{"compound": "HfO2", "system": "struck O lattice atom, baddeleyite, monoclinic angle β = 99°, a < b < c, 3 Hf nearest neighbours, 192-atom box at 0 K, PKA kicked along [0.28 -0.91 -1], 45° off the direction to a bonded neighbour, path passing 0.3 Å from the O atom 2.5 Å in front", "method": "r²SCAN molecular dynamics", "remark": "the pseudopotentials are a few % off in the closest collision", "maximum excursion d_max of the primary knock-on atom (PKA) following a recoil of 39.1 eV [Å]": 2.67}
{"compound": "HfZrO4", "space_group": "Pc", "system": "(C_O–Si_Hf) defect complex, polar orthorhombic phase, Hf and Zr in alternate (001) planes, charge -2, at a 4-fold site of O, C1 symmetry, local vibrational mode: the highest of 3", "method": "DFT-r2SCAN", "remark": "the structure may be metastable in r2SCAN", "fraction of the mode's kinetic energy localized on the defect's C atom": 0.66, "modal KE fraction (O neighbour, 1.70 Å from defect Si)": 0.17, "fraction of the mode's kinetic energy localized on the defect's Si atom": 0.13}
{"compound": "clean iridium (111) surface", "system": "reaction W(CO)6 → W(CO)5* + CO* (dissociative adsorption), 1.02 nm² surface cell", "method": "r²SCAN+rVV10", "remark": "other bonds change too", "ΔZPE of the activation barrier, relative to the path's initial state [eV]": -0.01, "ZPE contribution to the saddle-point energy relative to the separated reactants [eV]": -0.01, "ΔZPE of reaction (separated reactants → product) [eV]": 0.00}
{"compound": "CH3CH(CH3)OH* dissociation to CH3CH(CH2)OH* + H* on C2H5/Ru(0001) with 4.9 C2H5 species/nm²", "system": "surface cell area 1.02 nm²", "method": "RPBE//rev-vdW-DF2", "remark": "the layer has a lower arrangement that the search missed; the search may have missed a lower arrangement of the layer", "ETS(covered) − ETS(clean), both relative to the gas phase [eV]": 1.14}
{"compound": "WO3 glass", "system": "one Ar atom, guest at the saddle point, in the migration bottleneck of one glass model, centred 3.4 Å from the nearest atom before gas insertion, tightest contact Ar to O 3.40 Å", "method": "r²SCAN+rVV10", "remark": "a learned potential made the glass; its cells are open ones, with large voids; one of the path's saddles is unconfirmed, so the barrier may be too low", "Bader topological charge of Ar [e]": 0.00, "largest atomic displacement u_max (glass atoms only) [Å]": 0.07, "E_strain (glass) [eV]": 0.00}
{"compound": "CdTe", "space_group": "F-43m", "system": "Al on Cd's site at the Te core of the Frank partial of interstitial type, b = 1/3⟨111⟩, line direction ⟨110⟩, stacking fault on (111), lowest-energy core structure found, one defect per 18.5 Å of dislocation line", "method": "DFT-r2SCAN", "remark": "not checked against measurements; includes the potential of a charged line, which depends on the cell", "+1/-1 charge-state transition energy at the dislocation core, referenced to the bulk valence band edge [eV]": 0.81}
{"compound": "wurtzite AlN", "space_group": "P63mc", "system": "interstitial Al, net spin 0 μB at charge +3 and 1 μB at charge +2, in a metastable form at charge +2", "method": "DD-r²SCAN", "remark": "one charge is never the lowest (negative U); one vibration describes it poorly; from an extrapolated curve; such barriers missed their lab check, and real ones can be far lower", "electron capture barrier from Marcus theory (initial charge state +3) [eV]": 0.06, "activation barrier for capture of a hole at charge +2, Marcus model [eV]": 0.91}
{"compound": "a-InGaZnO4 (cooling rate 270 K/ps)", "system": "Zn atom (bonded to 4 O; 2.93 Å from the defect) at an O vacancy with one H 4.6 Å away (charge +1; as H on metal; the missing O was bonded to 1 In and 3 Zn; the metals nearest to the vacant site are Zn at 1.9 Å, Zn at 2.3 Å, In at 2.6 Å, Zn at 2.9 Å and Ga at 3.2 Å)", "method": "HSE06 on r²SCAN geometries", "remark": "such values missed their lab check; a learned potential made the glass; includes a lasting rearrangement of the glass; the sign means little, as η is near 1", "nuclear quadrupole coupling constant C_Q of ⁶⁷Zn [MHz]": 24.5}
{"compound": "an As dangling bond (backed by three Ga) with added Cl near the interface of HfO2 on GaAs(110)", "system": "1.1 Å into the GaAs from interface 2, the lower (110) face of GaAs against HfO2", "method": "HISS", "remark": "one site in one model; the site was built around H, so may be tight; a lower structure may be missing; the passivant doesn't stay bonded at the defect; the defect moves or rebonds away from this site; its depth differs with its charge; not checked against measurements", "passivation energy referenced to molecular Cl2 (negative = exothermic, EF at mid-gap of GaAs) [eV]": -1.73, "reaction energy of passivation by HCl with 1/2 H2 released (negative if exothermic), EF at mid-gap of GaAs [eV]": -0.71}
{"compound": "amorphous 3:2:1 indium-gallium-zinc oxide", "system": "In atom (bonded to 5 O; 3.59 Å from the defect) at an O vacancy (charge 0; the missing O was bonded to 1 In, 1 Ga and 2 Zn; nearest metals In at 1.7 Å, Zn at 1.9 Å, Zn at 2.2 Å, Ga at 2.6 Å and In at 3.6 Å)", "method": "LAK on r²SCAN geometries", "remark": "such values missed their lab check, which had only other elements; a learned potential made the glass; includes a lasting rearrangement of the glass", "QCC C_Q for In-115 [MHz]": -185}
{"compound": "β-Si3N4(0001) with 6.0 NH2/nm² and 6.0 NH/nm²", "system": "band of the rock of CH3 bonded to N (the 2nd highest in wavenumber of 3 such; one mode per cell) at the reacting site after the step N-Hf(NH2)(NMe2)2* + NH3 → N-Hf(NH2)2(NMe2)* + HNMe2 (earlier: Hf(NMe2)4 binds at N-H and loses NMe2 as HNMe2, then NH3 replaces the grafted group's NMe2 with NH2, releasing HNMe2), cell area 1.5 nm²", "method": "r²SCAN+rVV10", "remark": "not checked against measurements; the product may have lower forms", "integrated IR absorption intensity per cell, polarised along the surface normal [km/mol]": 2.0}
{"compound": "amorphous 2:3:1 indium-gallium-zinc oxide", "system": "O atom (bonded to 2 In, 1 Ga and 1 Zn; 3.05 Å from the defect) at interstitial H (charge -1; as H on metal; nearest metals In at 1.8 Å, Ga at 1.9 Å, In at 2.5 Å, Zn at 2.6 Å and In at 3.2 Å)", "method": "HSE06 on r²SCAN geometries", "remark": "such values missed their lab check; a learned potential made the glass; usually not the lowest form at this charge", "¹⁷O QCC (C_Q) [MHz]": 5.81}
{"compound": "gas-phase dissociation CrO2(OH)(OtBu) → CrO2(OtBu) + OH", "method": "ωB97M-V//ωB97X-D3(BJ)", "remark": "not checked against measurements; the double hybrid and the other functionals disagree", "bond cleavage energy at 0 K [eV]": 3.21}
{"compound": "gaseous Ti(OMe)4(NHMe2)⁺", "system": "doublet, in loosely held pieces, cation of: (dimethylamine)tetramethoxotitanium", "method": "ωB97X-D3(BJ)", "remark": "DFT may falsely share the charge between the ion's pieces", "energy of zero-point vibrations [eV]": 7.071}
{"compound": "N on O's site with added F near the interface of amorphous HfO2 on amorphous In2O3", "system": "0.6 Å into the amorphous In2O3 from interface 1", "method": "DFT-HSE06", "remark": "one site in one model; its depth differs with its charge", "total spin magnetization in charge state +1 [Bohr magnetons]": 1, "peak single-atom spin from Hirshfeld population analysis, on N, in the +1 charge state [Bohr magnetons]": 0.55}
{"compound": "the aqueous cleavage of the Ge-O bond of Ge(OH)2F-OSiH3 (a cluster model of SiGe's oxide) by OH⁻", "system": "3 further explicit waters, etchant at 1 mol/L, an alternative to the lowest path found, associative path", "method": "r²SCAN-D4/SMD//B3LYP-D4", "remark": "this method missed its lab check", "maximum Gibbs energy rise from the reactants or any minimum to a later transition state at 25 °C [kJ mol⁻¹]": 45.2}
{"compound": "amorphous 1:1:2 indium-gallium-zinc oxide", "system": "O atom (bonded to 2 In and 2 Zn; 3.05 Å from the defect) at an O vacancy holding two H (charge +2; as one H on metal and a hydroxyl; the missing O was bonded to 1 In, 1 Ga and 2 Zn; nearest metals Zn at 2.0 Å, Zn at 2.0 Å, In at 2.2 Å, Ga at 2.4 Å and Zn at 3.4 Å)", "method": "LAK on r²SCAN geometries", "remark": "such values missed their lab check; a learned potential made the glass", "¹⁷O QCC (C_Q) [MHz]": -2.69}
{"compound": "aqueous half-reaction [Ti(NH3)(H2O)6]⁴⁺ + e⁻ ⇌ [Ti(NH3)(H2O)5]³⁺ + H2O", "method": "ωB97M-V/SMD//B3LYP-D4 with no outer waters and a literature proton hydration energy", "remark": "this method missed its lab check; the method's mean absolute error on like measurements is 0.49 V", "standard reduction potential vs. SHE [V]": 2.45}
{"compound": "amorphous phase of Ni60Al15N25", "system": "quenched melt, initial moments set parallel", "method": "DFT-PBEsol", "remark": "some light atoms bonded to each other; a learned potential made the glass", "approximate fraction of the projected DOS at the Fermi energy on Ni atoms [%]": 89, "approximate fraction of the projected DOS at the Fermi energy on Al atoms [%]": 1, "approximate fraction of the projected DOS at the Fermi energy on N atoms [%]": 10}
{"compound": "H-covered Si(110) with one adatom bound to each topmost Si", "system": "etch step (*Si)SiF3 → *SiF + SiF2(g) (SiF2 leaving; once the site has reacted with 2 HF), 1.25 nm² surface cell", "method": "r²SCAN+rVV10", "Si-F distance at the transition state (a bond that the reaction forms) [Å]": 2.07, "silicon–fluorine separation in the transition state for the bond that breaks [Å]": 1.77, "TS bond distance of the Si–Si bond cleaved in the reaction [Å]": 2.77, "lower limit on the imaginary-mode frequency νi at the saddle point [cm^-1]": 238}
{"compound": "OH-terminated α-cristobalite SiO2(101) with 4.9 OH nm⁻² as single silanols", "system": "reaction O-SiH(NMe2)2* + NH3 → O-Si(NH2)(NMe2)2* + H2 (co-reactant's ligand exchange; following O-H* + SiH(NMe2)3 → O-SiH(NMe2)2* + HNMe2; the grafted Si is bonded to one O of the surface), 1.63 nm² supercell", "method": "HSE06-D3(BJ)//r²SCAN+rVV10", "calculated thin-slab band gap including surface states before the reaction [eV]": 5.27, "E_HOMO − E_vac of the slab before the reaction step [eV]": -6.13, "pre-reaction slab LUMO (vs. vacuum) [eV]": -0.86, "calculated band gap of the thin slab at the transition state (surface states included) [eV]": 5.01, "calculated band gap of the thin slab after the reaction step (surface states included, any gas-phase product removed) [eV]": 5.19, "highest occupied orbital energy E_HOMO of the reacted slab (vacuum level at zero, any gaseous product desorbed) [eV]": -5.94}
{"compound": "initially bare Pd(111), after adsorbing 3.8 Cl per nm²", "system": "reaction 1/2 Cl2(g) → Cl(surface), 0.79 nm² cell", "method": "r²SCAN+rVV10", "remark": "this method missed its lab check; its electronic state is in doubt; r2SCAN+rVV10's magnetism here may be an artefact", "mean reaction energy between zero coverage and this coverage [eV]": -2.11, "mean reaction energy between 1.3 nm⁻² and this coverage [eV]": -2.11}
{"compound": "an O vacancy near the interface of amorphous ZrO2 on amorphous Al2O3", "system": "1.9 Å into the amorphous Al2O3 from interface 1, at a site bonded to 3 Al, Fermi level at the VBM of amorphous ZrO2, against O2 molecules", "method": "DFT-r2SCAN", "remark": "one site in one model; includes a wider rearrangement of the stack; not checked against measurements", "defect formation energy in charge state +1 [eV]": 4.11}
{"compound": "gaseous V(O)H2", "system": "name: dihydridooxovanadium", "method": "G0W0@ωB97X-D3(BJ)//ωB97X-D3(BJ)", "remark": "not checked against measurements", "negative of the energy of occupied level 7 relative to vacuum, counted from the highest, degenerate levels grouped [eV]": 13.3, "negative of the energy of occupied level 8 relative to vacuum, counted from the highest, degenerate levels grouped [eV]": 28.4}